Relaxed structures from a DFT study of an O vacancy near the interface of HfSiO4 on Si(001)

They can include metastable forms and reference structures, such as a clean host or a free molecule. Learned potentials proposed many of the starting structures, and made any amorphous part.

A periodic cell (H4Hf19O87Si123, charge +1, net moment 1 μB), relaxed in r2SCAN:
233
Lattice="10.8885 0 0 0 10.8885 0 -1.2979 0.0441 32.6726" pbc="T T T"
O 1.205 3.949 0.047
O 3.579 6.82 0.043
O 9.238 1.44 0.122
Si 0.25 5.232 0.447
Si 4.813 5.781 0.438
Si 5.634 10.263 0.452
Si 8.102 2.51 0.629
Si 7.429 8.658 0.615
Si 10.347 0.356 0.66
Si 2.28 2.895 0.732
Si 2.55 7.938 0.712
Si 9.327 4.191 1.722
Si 6.482 1.251 1.766
Si 6.446 6.881 1.784
Si 3.843 9.538 1.843
Si 3.838 4.158 1.899
Si 9.192 9.578 1.863
Si 1.04 1.416 2.02
Si 1.102 6.738 2.047
Si 5.187 2.694 3.146
Si 7.884 5.496 3.078
Si 2.462 0.004 3.216
Si 10.555 8.181 3.21
Si 7.86 0.03 3.27
Si 10.58 2.848 3.273
Si 5.122 8.158 3.273
Si 2.5 5.438 3.376
Si 6.561 4.093 4.49
Si 3.802 1.39 4.567
Si 9.225 1.43 4.591
Si 9.188 6.824 4.554
Si 1.079 9.531 4.558
Si 6.501 9.538 4.611
Si 1.076 4.105 4.672
Si 3.82 6.833 4.688
Si 5.143 0.028 5.949
Si 10.612 0.036 5.908
Si 7.876 2.773 5.943
Si 5.214 5.433 5.934
Si 10.571 5.492 5.949
Si 2.44 2.714 5.972
Si 2.42 8.202 5.977
Si 7.861 8.172 5.956
Si 1.072 1.359 7.329
Si 6.515 1.396 7.29
Si 3.819 4.096 7.29
Si 9.236 4.117 7.325
Si 1.05 6.838 7.31
Si 6.527 6.802 7.339
Si 3.787 9.562 7.333
Si 9.249 9.555 7.271
Si 7.879 0.018 8.63
Si 2.439 5.467 8.63
Si 2.429 0.017 8.709
Si -0.29 2.74 8.676
Si 5.168 2.748 8.659
Si 7.888 5.458 8.711
Si -0.296 8.204 8.657
Si 5.149 8.178 8.681
Si 3.822 1.399 10.024
Si 9.212 1.368 10.018
Si 1.101 4.112 10.01
Si 3.768 6.815 10.034
Si 9.252 6.85 10.037
Si 6.539 9.549 10.022
Si 6.506 4.091 10.057
Si 1.06 9.524 10.05
Si 5.181 0.033 11.375
Si 7.844 2.697 11.41
Si 2.487 2.777 11.373
Si -0.255 5.487 11.361
Si 5.136 5.468 11.399
Si 2.416 8.163 11.424
Si 7.884 8.19 11.409
Si -0.323 10.888 11.371
Si 1.099 1.372 12.622
Si 9.244 4.112 12.651
Si 3.827 9.554 12.713
Si 6.485 1.348 12.838
Si 3.821 4.117 12.816
Si 1.065 6.802 12.819
Si 6.493 6.832 12.752
Si 9.227 9.55 12.797
Si -0.235 2.749 13.917
Si 2.435 0.036 14.001
Si 7.857 5.406 14.028
Si 5.167 8.242 14.132
Si 5.141 2.736 14.225
Si 2.463 5.471 14.196
Si -0.326 8.166 14.167
Si 7.841 10.853 14.207
Si 9.318 1.436 15.286
Si 1.049 4.027 15.408
Si 9.089 6.811 15.442
Si 1.147 9.56 15.406
Si 3.663 1.371 15.505
Si 6.584 4.085 15.541
Si 3.859 6.865 15.538
Si 6.516 9.483 15.688
Si -0.124 0.197 16.614
Si -0.508 5.272 16.586
Si 8.326 2.974 16.736
Si 5.62 5.87 16.712
Si 2.735 8.51 16.813
Si 4.894 10.783 16.826
Si 2.011 2.444 16.878
Si 7.321 7.533 16.891
O 9.351 4.167 17.255
O 0.897 1.277 17.403
O 3.834 9.637 17.549
H 9.98 10.354 17.643
O 0.314 6.11 17.712
O 5.372 0.815 18.109
O 8.105 2.065 18.068
H 5.247 5.499 18.099
O 2.078 8.159 18.279
O 2.377 2.991 18.365
O 7.633 7.518 18.511
Hf 0.596 7.131 19.311
O 3.184 0.645 19.627
Si 4.812 1.009 19.608
Hf 8.825 1.749 19.828
O 9.937 8.529 19.766
Hf 3.212 9.405 19.839
O -0.339 0.471 19.879
Hf 1.555 2.08 19.956
O 9.782 5.814 20.038
O 4.164 7.727 20.075
O 5.11 2.459 20.231
O -0.149 3.181 20.194
O 4.328 5.046 20.234
O 1.292 9.26 20.305
O 7.604 0.412 20.381
O 1.949 6.263 20.377
Hf 8.246 7.262 20.364
Si -0.226 9.831 20.484
O 5.269 10.553 20.461
O 8.34 3.524 20.643
Si 3.535 6.372 20.741
Si 9.727 4.342 20.798
Si 4.249 3.627 21.009
O 2.707 3.164 21.076
O 7.64 8.985 21.265
Si 6.656 10.351 21.454
O 7.028 6.245 21.672
O 1.496 0.905 21.887
O 3.247 9.746 22.032
O -0.608 9.894 22.046
O 3.688 6.573 22.322
O -0.871 4.706 22.351
O 9.308 7.334 22.356
O 4.888 3.928 22.497
O 5.775 9.225 22.592
Si 2.801 0.287 22.713
O 6.921 0.532 22.688
O 3.94 1.376 22.886
O 9.379 1.602 23.076
Si 9.674 6.018 23.249
Hf 7.387 8.015 23.187
Hf 0.014 0.328 23.278
Hf 4.151 8.206 23.324
Hf 6.477 5.112 23.374
Si 7.794 1.582 23.546
O 7.052 3.027 23.581
O 5.773 7 23.943
O 2.112 8.014 24.031
O 8.248 5.857 24.05
O 2.008 10.862 24.115
Hf 4.681 2.685 24.211
O 0.042 6.219 24.217
O 7.907 9.23 24.593
Si 1.355 6.846 24.895
O -0.257 10.175 24.95
O 5.607 1.173 25.059
O 5.578 4.467 25.214
O 2.454 5.696 25.223
O 4.059 9.202 25.179
O 3.073 3.144 25.294
Hf 1.859 9.438 25.764
Hf 8.854 10.316 25.869
Si 2.552 4.394 26.189
O 0.967 7.732 26.197
Si 5.898 1.06 26.624
Si 4.586 9.231 26.716
O 7.464 0.698 26.928
O -1.05 1.178 26.887
O 1.08 4.272 26.899
O 5.688 8.107 27.08
Hf 5.696 4.429 27.248
O 1.228 10.654 27.188
O 5.131 10.666 27.191
O 5.615 2.487 27.277
O 8.957 9.098 27.367
O 3.58 4.617 27.456
O 3.176 9.086 27.49
O 7.624 4.719 27.736
Si 0.22 0.797 27.776
O 1.131 2.033 28.365
Hf 8.423 1.137 28.695
Hf 0.604 4.113 28.749
O 5.192 6.134 28.685
Si 5.814 7.632 28.655
O 9.565 3.2 28.869
Si 8.481 8.877 28.905
O 3.531 0.863 29.038
Si 8.646 4.6 28.985
O -0.921 5.606 29.048
O 7.397 7.668 29.037
O -0.578 0.304 29.131
O 7.867 10.273 29.423
O 5.246 3.795 29.535
Si 2.303 1.71 29.558
O 1.621 5.728 29.622
O 4.914 8.58 29.579
Hf 3.669 5.041 29.716
Hf 3.369 9.807 29.69
O 7.161 2.068 29.791
O -1.059 8.514 29.787
O 2.393 3.319 29.881
O 1.641 8.801 29.918
O 7.724 4.543 30.327
Si 6.539 3.401 30.435
Hf 0.192 7.021 30.407
O 1.571 0.687 30.589
Hf 0.199 10.113 30.721
O 3.971 5.38 31.595
O 3.86 10.294 31.564
O -0.947 6.109 31.71
H 6.548 8.301 31.914
O 6.099 3.2 31.965
O 0.403 8.445 32.042
O -1.063 10.811 31.997
H 1.694 2.242 32.315

A periodic cell (H4Hf19O87Si123, charge +2), relaxed in r2SCAN:
233
Lattice="10.8885 0 0 0 10.8885 0 -1.2979 0.0441 32.6726" pbc="T T T"
O 1.21 3.94 0.024
O 9.256 1.43 0.059
Si 0.258 5.221 0.446
Si 4.83 5.769 0.402
Si 5.669 10.264 0.474
Si 10.37 0.363 0.636
Si 8.109 2.494 0.572
Si 7.452 8.65 0.614
Si 2.282 2.879 0.705
Si 2.581 7.914 0.723
Si 9.321 4.18 1.689
Si 6.509 1.254 1.76
Si 6.452 6.875 1.767
Si 3.863 9.53 1.839
Si 9.221 9.579 1.844
Si 3.853 4.141 1.863
Si 1.047 1.417 2.014
Si 1.118 6.724 2.046
Si 5.201 2.693 3.131
Si 7.888 5.487 3.059
Si 10.573 8.181 3.2
Si 2.469 10.886 3.205
Si 7.886 0.03 3.258
Si 10.58 2.849 3.257
Si 5.137 8.149 3.268
Si 2.522 5.421 3.36
Si 6.567 4.095 4.481
Si 9.194 6.823 4.535
Si 3.81 1.389 4.551
Si 9.236 1.433 4.586
Si 1.087 9.53 4.554
Si 6.515 9.54 4.597
Si 1.082 4.104 4.657
Si 3.827 6.828 4.679
Si 5.151 0.03 5.936
Si 10.62 0.04 5.903
Si 7.881 2.776 5.934
Si 5.221 5.434 5.928
Si 10.578 5.496 5.935
Si 7.869 8.172 5.944
Si 2.444 2.714 5.96
Si 2.427 8.2 5.969
Si 1.076 1.365 7.324
Si 6.517 1.403 7.281
Si 3.819 4.102 7.281
Si 9.239 4.125 7.315
Si 1.05 6.844 7.302
Si 6.531 6.809 7.331
Si 3.791 9.568 7.323
Si 9.25 9.561 7.264
Si 7.878 0.026 8.622
Si 2.438 5.474 8.623
Si 2.431 0.023 8.702
Si -0.29 2.749 8.669
Si 5.168 2.756 8.652
Si 7.89 5.467 8.704
Si -0.295 8.213 8.652
Si 5.15 8.186 8.675
Si 3.819 1.411 10.018
Si 9.207 1.38 10.012
Si 1.096 4.124 10.006
Si 3.762 6.827 10.028
Si 9.247 6.864 10.032
Si 1.057 9.537 10.047
Si 6.532 9.564 10.018
Si 6.502 4.105 10.052
Si -0.329 0.015 11.367
Si 5.171 0.046 11.374
Si 7.839 2.711 11.406
Si 2.483 2.79 11.368
Si -0.258 5.505 11.357
Si 5.129 5.483 11.395
Si 2.411 8.177 11.422
Si 7.877 8.207 11.404
Si 1.095 1.388 12.619
Si 9.239 4.132 12.644
Si 6.477 6.859 12.746
Si 3.812 9.574 12.719
Si 6.472 1.367 12.834
Si 3.808 4.136 12.815
Si 1.057 6.821 12.821
Si 9.219 9.567 12.796
Si -0.229 2.778 13.909
Si 2.414 0.05 14.014
Si 7.843 5.433 14.009
Si 5.15 8.267 14.141
Si 5.12 2.751 14.224
Si 2.454 5.493 14.204
Si -0.335 8.186 14.171
Si 7.83 10.875 14.2
Si 9.31 1.469 15.257
Si 1.039 4.055 15.423
Si 9.07 6.832 15.433
Si 1.122 9.582 15.435
Si 3.634 1.394 15.518
Si 6.557 4.126 15.515
Si 3.836 6.895 15.558
Si 6.498 9.52 15.693
Si -0.157 0.236 16.618
Si -0.533 5.296 16.586
Si 8.299 3.016 16.676
Si 5.607 5.901 16.718
Si 4.864 10.809 16.839
Si 1.986 2.472 16.907
Si 7.306 7.568 16.875
Si 2.714 8.538 16.85
O 9.332 4.179 17.259
O 0.859 1.312 17.429
O 3.82 9.657 17.594
O 0.28 6.153 17.716
H 9.926 10.421 17.656
O 8.026 2.07 17.979
O 5.305 0.871 18.12
H 5.253 5.524 18.112
O 2.073 8.196 18.345
O 2.343 2.993 18.416
O 7.63 7.565 18.499
Hf 0.562 7.15 19.321
Si 4.754 1.019 19.619
O 3.127 0.651 19.682
Hf 8.783 1.75 19.706
O 9.929 8.579 19.805
O -0.33 0.515 19.898
Hf 3.173 9.417 19.882
Hf 1.499 2.072 19.976
O 9.749 5.838 20.026
O -0.17 3.209 20.201
O 7.586 0.4 20.294
O 5.067 2.437 20.308
O 4.277 5.022 20.317
Hf 8.237 7.303 20.339
O 4.088 7.736 20.279
O 1.883 6.234 20.391
O 1.266 9.302 20.406
O 5.228 10.545 20.438
O 8.312 3.508 20.548
Si -0.25 9.884 20.535
Si 9.675 4.356 20.763
Si 3.446 6.328 20.825
Si 4.186 3.594 21.07
O 2.661 3.109 21.157
O 7.619 9.007 21.258
Si 6.631 10.361 21.396
O 7.037 6.239 21.621
O 1.402 0.956 22.077
O 3.203 9.809 22.101
O -0.72 10.045 22.079
O 9.912 4.718 22.332
O 3.571 6.454 22.416
O 9.297 7.382 22.355
O 6.901 0.596 22.575
O 4.817 3.866 22.587
O 5.753 9.258 22.582
Si 2.723 0.302 22.844
O 3.919 1.312 23.176
Si 9.635 6.049 23.234
Hf 7.361 8.062 23.195
Hf 4.102 8.171 23.245
O 7.338 3.187 23.311
Hf 6.523 5.121 23.28
Hf -0.065 0.269 23.485
Si 7.506 1.627 23.622
O 5.756 7.005 23.858
O 2.03 7.995 23.987
O 8.995 1.09 24.107
O 8.212 5.948 24.054
O 0.002 6.19 24.213
O 1.928 10.823 24.239
Hf 4.618 2.785 24.313
O 7.805 9.28 24.642
O 6.319 1.491 24.844
Si 1.347 6.791 24.85
O -0.218 9.886 24.991
O 2.439 5.621 25.13
O 5.626 4.477 25.154
O 4.011 8.948 25.154
O 3.002 3.113 25.339
Hf 1.879 9.318 25.817
Hf 8.925 10.219 25.9
Si 2.521 4.411 26.198
O 1.066 7.586 26.242
Si 6.083 1.13 26.446
O 5.045 10.834 26.511
Si 4.647 9.276 26.609
O -1.006 1.081 26.912
O 1.071 4.29 26.927
O 7.501 0.627 26.99
O 5.508 2.504 26.985
O 5.842 8.336 27.139
Hf 5.726 4.474 27.22
O 1.197 10.499 27.252
O 3.601 4.655 27.407
O 9.005 9.026 27.407
O 3.314 9.184 27.505
O 7.656 4.646 27.715
Si 0.267 0.725 27.812
O 1.214 1.977 28.303
O 5.219 6.19 28.561
Hf 8.483 1.087 28.744
Si 5.866 7.684 28.662
Hf 0.635 4.061 28.777
O 9.597 3.137 28.876
O 3.671 0.83 28.961
Si 8.686 4.548 28.974
O -0.884 5.547 29.049
Si 8.539 8.825 28.951
O 7.441 7.63 29.079
O -0.522 0.306 29.192
O 5.296 3.822 29.409
Si 2.427 1.67 29.469
O 7.922 10.226 29.458
O 1.656 5.679 29.625
O 4.954 8.563 29.631
O 7.123 2.046 29.683
Hf 3.693 5.061 29.673
Hf 3.412 9.803 29.729
O 2.486 3.28 29.81
O -0.991 8.49 29.815
O 1.708 8.745 29.945
O 7.748 4.495 30.302
Si 6.542 3.377 30.371
Hf 0.253 6.999 30.449
O 1.714 0.61 30.486
Hf 0.278 10.088 30.749
O 4.004 5.378 31.546
O 3.917 10.309 31.576
O -0.93 6.101 31.706
O 6.085 3.149 31.887
H 6.559 8.305 31.907
O -0.988 10.838 31.988
O 0.422 8.436 32.06
H 1.662 2.218 32.264
O 2.28 6.836 32.664

A periodic cell (H4Hf19O87Si123), relaxed in r2SCAN:
233
Lattice="10.8885 0 0 0 10.8885 0 -1.2979 0.0441 32.6726" pbc="T T T"
O 9.248 1.438 0.134
O 1.212 3.955 0.051
O 3.594 6.835 0.064
Si 0.255 5.24 0.441
Si 4.823 5.789 0.436
Si 5.629 10.26 0.431
Si 8.11 2.51 0.631
Si 7.433 8.661 0.612
Si 10.356 0.354 0.669
Si 2.285 2.9 0.736
Si 2.545 7.947 0.7
Si 9.335 4.193 1.725
Si 6.485 1.248 1.76
Si 6.455 6.884 1.787
Si 3.844 9.542 1.838
Si 3.846 4.163 1.9
Si 9.194 9.579 1.869
Si 1.047 1.421 2.027
Si 1.107 6.743 2.044
Si 5.194 2.695 3.146
Si 7.893 5.497 3.083
Si 2.471 0.007 3.22
Si 10.561 8.182 3.214
Si 7.861 0.032 3.272
Si 10.586 2.851 3.28
Si 5.126 8.162 3.271
Si 2.506 5.442 3.376
Si 6.569 4.092 4.495
Si 3.812 1.391 4.572
Si 9.231 1.43 4.596
Si 9.197 6.823 4.561
Si 1.087 9.531 4.563
Si 6.506 9.538 4.615
Si 1.085 4.108 4.677
Si 3.828 6.835 4.691
Si 10.62 0.036 5.915
Si 5.222 5.433 5.939
Si 5.152 0.028 5.957
Si 2.449 2.715 5.979
Si 7.884 2.772 5.952
Si 10.581 5.492 5.958
Si 2.429 8.202 5.984
Si 7.868 8.172 5.963
Si 1.082 1.358 7.337
Si 6.525 1.393 7.302
Si 3.829 4.095 7.3
Si 9.247 4.115 7.335
Si 1.061 6.837 7.32
Si 6.537 6.8 7.347
Si 3.797 9.561 7.343
Si 9.258 9.553 7.281
Si 7.89 0.014 8.643
Si 2.449 5.465 8.642
Si 2.439 0.016 8.719
Si -0.278 2.738 8.687
Si 5.178 2.746 8.671
Si 7.898 5.456 8.723
Si -0.286 8.201 8.67
Si 5.16 8.176 8.693
Si 3.833 1.395 10.04
Si 9.224 1.365 10.031
Si 1.115 4.108 10.027
Si 3.78 6.811 10.046
Si 6.552 9.543 10.038
Si 6.519 4.086 10.07
Si 9.263 6.845 10.052
Si 1.072 9.522 10.062
Si 5.196 0.029 11.391
Si 7.857 2.692 11.425
Si 2.5 2.772 11.395
Si -0.245 5.479 11.379
Si 5.148 5.463 11.412
Si 2.429 8.159 11.436
Si 7.897 8.182 11.43
Si -0.309 10.887 11.384
Si 1.11 1.369 12.644
Si 9.255 4.103 12.674
Si 3.843 9.548 12.726
Si 3.842 4.111 12.836
Si 1.078 6.796 12.832
Si 6.506 6.817 12.773
Si 9.243 9.55 12.812
Si 6.501 1.344 12.858
Si -0.229 2.739 13.948
Si 2.454 0.031 14.014
Si 7.862 5.384 14.059
Si 5.183 8.233 14.146
Si 2.478 5.463 14.211
Si -0.31 8.164 14.178
Si 7.862 10.853 14.228
Si 5.168 2.735 14.255
Si 9.327 1.431 15.332
Si 1.064 4.021 15.426
Si 9.097 6.808 15.445
Si 1.169 9.552 15.415
Si 3.684 1.365 15.519
Si 6.622 4.051 15.603
Si 3.874 6.856 15.552
Si 6.536 9.475 15.698
Si -0.105 0.177 16.633
Si -0.489 5.286 16.593
Si 5.634 5.858 16.727
Si 8.376 2.944 16.85
Si 2.758 8.507 16.828
Si 4.916 10.773 16.838
Si 2.029 2.434 16.895
Si 7.334 7.523 16.91
O 9.376 4.191 17.273
O 0.923 1.26 17.399
O 3.866 9.623 17.535
O 0.329 6.169 17.68
H 10.013 10.312 17.651
O 5.389 0.79 18.126
H 5.248 5.509 18.116
O 8.238 2.048 18.178
O 2.099 8.172 18.286
O 2.392 2.987 18.372
O 7.64 7.506 18.524
Hf 0.597 7.15 19.317
O 3.174 0.632 19.621
Si 4.809 0.978 19.622
O 9.918 8.538 19.78
O -0.332 0.443 19.868
Hf 3.218 9.398 19.898
Hf 8.831 1.717 20.049
Hf 1.539 2.089 19.977
O 9.832 5.863 20.036
O 4.168 7.71 20.096
O 5.116 2.432 20.232
O -0.108 3.233 20.196
O 4.356 5.033 20.263
O 1.956 6.224 20.321
O 1.281 9.214 20.312
O 7.521 0.363 20.358
Hf 8.253 7.261 20.392
O 8.336 3.631 20.541
Si -0.223 9.822 20.501
O 5.215 10.516 20.494
Si 3.524 6.349 20.742
Si 9.738 4.377 20.769
Si 4.269 3.602 21.013
O 2.724 3.157 21.09
O 7.6 8.953 21.302
Si 6.628 10.336 21.489
O 7.078 6.179 21.689
O 1.419 0.926 21.865
O 3.181 9.732 22.049
O -0.582 9.857 22.073
O 9.344 1.614 22.247
O -0.888 4.722 22.338
O 3.601 6.556 22.323
O 9.305 7.343 22.378
O 4.932 3.859 22.505
O 5.732 9.198 22.625
Si 2.694 0.272 22.702
O 6.919 0.519 22.713
O 3.848 1.346 22.896
Hf 7.341 7.955 23.216
Hf -0.156 0.39 23.263
Si 9.681 6.025 23.257
Hf 4.143 8.152 23.348
Si 8.062 1.524 23.369
Hf 6.613 4.949 23.359
O 7.351 3.028 23.471
O 5.738 6.916 23.915
O 2.081 8.017 24.035
O 8.273 5.874 24.094
O 1.875 10.892 24.09
Hf 4.549 2.671 24.201
O 0.059 6.182 24.22
O 7.841 9.149 24.649
Si 1.341 6.855 24.907
O -0.285 10.147 24.945
O 5.547 1.244 25.06
O 5.618 4.354 25.183
O 3.986 9.239 25.166
O 2.981 3.153 25.308
O 2.46 5.726 25.257
Hf 1.762 9.472 25.719
Hf 8.802 10.404 25.744
Si 2.517 4.419 26.21
O 0.931 7.742 26.2
Si 5.86 1.091 26.612
Si 4.53 9.254 26.694
O 7.437 0.771 26.875
O -1.065 1.237 26.896
O 1.051 4.315 26.926
O 5.616 8.106 27.04
Hf 5.69 4.412 27.22
O 1.214 10.693 27.177
O 5.128 10.671 27.169
O 5.557 2.485 27.331
O 8.953 9.249 27.347
O 3.573 4.617 27.456
O 3.141 9.121 27.503
O 7.611 4.702 27.732
Si 0.197 0.825 27.768
O 1.121 2.053 28.373
Hf 8.404 1.14 28.65
Si 5.796 7.644 28.609
O 5.197 6.134 28.667
Hf 0.589 4.123 28.772
O 9.562 3.222 28.888
Si 8.466 8.932 28.851
O 3.518 0.868 29.041
Si 8.632 4.61 28.983
O -0.942 5.629 29.046
O 7.387 7.71 28.952
O -0.595 0.33 29.13
O 7.834 10.303 29.428
Si 2.292 1.72 29.559
O 5.233 3.805 29.559
O 1.607 5.743 29.636
O 4.9 8.573 29.562
Hf 3.672 5.054 29.707
Hf 3.352 9.8 29.651
O 7.172 2.093 29.777
O -1.089 8.537 29.762
O 2.391 3.33 29.889
O 1.614 8.809 29.903
O 7.71 4.57 30.327
Si 6.54 3.412 30.433
Hf 0.159 7.039 30.377
O 1.554 0.701 30.591
Hf 0.182 10.126 30.698
O 3.85 10.283 31.549
O 3.974 5.395 31.593
O -0.954 6.115 31.707
H 6.56 8.297 31.916
O 6.114 3.2 31.968
O 0.4 8.444 32.03
O -1.052 10.802 32.016
H 1.699 2.242 32.322

A periodic cell (H4Hf19O87Si123, charge +2), relaxed in HSE06:
233
Lattice="10.8885 0 0 0 10.8885 0 -1.2979 0.0441 32.6726" pbc="T T T"
O 1.192 3.955 0.09
O 3.576 6.825 0.058
O 9.242 1.448 0.153
Si 0.245 5.241 0.483
Si 4.807 5.786 0.461
Si 5.629 10.275 0.501
Si 8.1 2.515 0.64
Si 10.344 0.365 0.694
Si 2.554 7.94 0.744
Si 7.423 8.678 0.659
Si 2.271 2.904 0.761
Si 9.315 4.206 1.738
Si 6.481 1.269 1.79
Si 6.438 6.895 1.807
Si 3.83 4.17 1.923
Si 3.839 9.546 1.878
Si 9.187 9.597 1.9
Si 1.036 1.429 2.05
Si 1.099 6.751 2.076
Si 7.881 5.516 3.095
Si 2.461 0.02 3.242
Si 5.186 2.715 3.166
Si 10.555 8.201 3.235
Si 7.857 0.055 3.294
Si 10.573 2.87 3.289
Si 5.122 8.172 3.298
Si 2.5 5.455 3.4
Si 6.558 4.118 4.505
Si 3.8 1.413 4.583
Si 9.221 1.458 4.609
Si 9.184 6.846 4.571
Si 1.075 9.554 4.58
Si 6.497 9.562 4.628
Si 1.07 4.128 4.689
Si 3.816 6.855 4.709
Si 10.609 0.067 5.92
Si 5.215 5.46 5.947
Si 5.142 0.056 5.962
Si 2.437 2.742 5.984
Si 7.873 2.804 5.956
Si 10.57 5.521 5.962
Si 2.42 8.23 5.991
Si 7.861 8.2 5.969
Si 1.067 1.392 7.338
Si 6.512 1.431 7.299
Si 3.816 4.13 7.297
Si 9.232 4.149 7.333
Si 6.525 6.834 7.347
Si 1.049 6.872 7.319
Si 3.784 9.595 7.342
Si 9.246 9.591 7.279
Si 7.878 0.057 8.634
Si 2.44 5.505 8.634
Si 2.427 0.054 8.711
Si -0.294 2.777 8.68
Si 5.168 2.788 8.662
Si 7.887 5.494 8.715
Si -0.292 8.247 8.659
Si 5.149 8.216 8.685
Si 3.815 1.443 10.018
Si 9.207 1.41 10.022
Si 1.095 4.154 10.007
Si 3.768 6.857 10.037
Si 9.254 6.893 10.025
Si 6.535 9.592 10.02
Si 6.504 4.132 10.061
Si 1.059 9.57 10.055
Si -0.323 0.051 11.373
Si 5.173 0.082 11.363
Si 7.844 2.743 11.413
Si 2.481 2.823 11.364
Si -0.256 5.537 11.35
Si 5.141 5.517 11.399
Si 2.418 8.21 11.422
Si 7.894 8.235 11.391
Si 1.092 1.434 12.624
Si 9.243 4.172 12.641
Si 6.512 6.886 12.736
Si 3.823 9.61 12.704
Si 6.472 1.394 12.827
Si 3.811 4.166 12.798
Si 1.061 6.852 12.81
Si 9.229 9.591 12.785
Si -0.229 2.834 13.915
Si 2.426 0.09 13.994
Si 7.867 5.466 14.025
Si 5.199 8.313 14.097
Si 5.119 2.787 14.202
Si 2.464 5.527 14.179
Si -0.327 8.212 14.162
Si 7.834 10.891 14.177
Si 9.291 1.5 15.227
Si 1.051 4.114 15.427
Si 1.138 9.614 15.405
Si 3.645 1.43 15.497
Si 6.554 4.147 15.5
Si 3.892 6.931 15.47
Si 9.099 6.868 15.455
Si 6.529 9.537 15.683
Si -0.155 0.28 16.559
Si -0.54 5.308 16.621
Si 8.269 3.015 16.674
Si 5.619 5.936 16.683
Si 2.809 8.587 16.739
Si 4.908 10.86 16.802
Si 1.985 2.497 16.872
Si 7.329 7.581 16.899
O 9.309 4.177 17.176
O 0.841 1.35 17.39
O 3.865 9.704 17.538
H 9.875 10.509 17.597
O 0.159 6.022 17.916
O 5.356 0.897 18.098
O 8.049 2.165 18.055
H 5.206 5.556 18.058
O 2.217 8.123 18.209
O 2.351 3.002 18.379
O 7.65 7.528 18.514
Hf 0.84 7.182 19.26
O 3.189 0.671 19.65
Si 4.815 1.039 19.601
Hf 8.931 1.396 19.575
O -0.283 0.22 19.817
O 10.055 8.29 19.851
Hf 3.328 9.42 19.856
Hf 1.584 2.073 19.962
O 7.664 0.151 20.13
O 9.117 5.24 20.117
O 4.216 7.724 20.102
O -0.289 2.969 20.185
O 5.119 2.455 20.287
O 4.382 5.033 20.272
O 1.391 9.157 20.292
O 2.031 6.235 20.438
Hf 8.221 7.072 20.353
O 5.282 10.545 20.4
Si -0.152 9.642 20.53
Si 3.619 6.368 20.795
Si 9.566 3.978 20.98
O 2.694 3.182 21.073
Si 4.246 3.623 21.051
O 8.422 2.709 21.197
O 7.677 8.901 21.25
Si 6.704 10.29 21.366
O 6.919 6.27 21.729
O 1.453 0.888 21.904
O 3.282 9.774 22.024
O -0.546 9.8 22.072
O 9.333 7.168 22.254
O 7.003 0.698 22.385
O 3.826 6.588 22.363
O 4.84 3.927 22.549
O 9.955 4.505 22.453
O 5.85 9.311 22.588
Si 2.778 0.294 22.715
Si 7.923 1.987 22.704
O 3.893 1.398 22.889
Si 9.665 5.922 23.247
Hf 7.455 8.023 23.165
Hf 0.009 0.24 23.345
O 9.325 1.46 23.363
O 7.156 3.193 23.413
Hf 6.395 5.184 23.434
Hf 4.214 8.266 23.352
O 5.826 7.123 24.022
O 2.18 7.963 24.035
O 8.236 5.895 24.054
O 0.078 6.183 24.138
O 2.008 10.825 24.116
Hf 4.634 2.681 24.241
O 8.039 9.305 24.496
Si 1.392 6.785 24.859
O 5.68 1.214 24.98
O -0.173 10.048 24.993
O 5.556 4.433 25.22
O 2.456 5.608 25.193
O 4.075 9.199 25.203
O 3.044 3.068 25.345
Hf 1.876 9.377 25.797
Hf 8.953 10.15 25.955
Si 2.549 4.348 26.212
O 1.004 7.65 26.17
Si 5.985 1.039 26.53
Si 4.609 9.247 26.743
O 7.538 0.601 26.804
O -1.015 1.071 26.872
O 1.086 4.253 26.924
O 5.71 8.133 27.131
O 5.153 10.703 27.124
O 5.785 2.452 27.246
O 1.203 10.549 27.249
Hf 5.712 4.396 27.294
O 8.987 8.869 27.374
O 3.596 4.567 27.458
O 3.202 9.09 27.506
O 7.63 4.75 27.745
Si 0.236 0.741 27.81
O 1.146 1.99 28.357
Hf 8.416 1.122 28.644
O 5.157 6.126 28.694
Si 5.792 7.62 28.698
O 9.557 3.175 28.812
Hf 0.607 4.081 28.768
Si 8.48 8.795 28.92
Si 8.658 4.581 28.981
O 3.545 0.826 29.057
O -0.903 5.567 29.078
O 7.367 7.628 29.108
O -0.604 0.311 29.158
O 7.874 10.234 29.302
O 5.28 3.779 29.509
Si 2.312 1.671 29.56
O 1.63 5.689 29.645
O 4.89 8.563 29.616
Hf 3.667 5.009 29.749
O 7.178 2.025 29.787
O -1.073 8.491 29.835
Hf 3.352 9.792 29.759
O 2.398 3.278 29.879
O 1.621 8.774 29.948
O 7.748 4.492 30.323
Si 6.561 3.359 30.43
Hf 0.212 7.006 30.448
O 1.574 0.643 30.577
Hf 0.171 10.094 30.756
O 3.958 5.361 31.618
O 3.851 10.29 31.611
O -0.934 6.11 31.742
O 6.107 3.172 31.952
H 6.542 8.335 31.956
O -1.07 10.81 32.031
O 0.405 8.448 32.073
H 1.668 2.255 32.327
